First-principles data

[WC] WIr2Co (space group #40) (remark: doubtful: it includes the strain energy of another functional's geometry): total energy with respect to the Amm2 structure = 4.18 meV per atom